Within r2SCAN, an ultrathin sheet of S2Ta (biaxially strained in plane by +4%) is found to have a lowest optical phonon at the zone centre (negative if imaginary) of 199.2 cm⁻¹.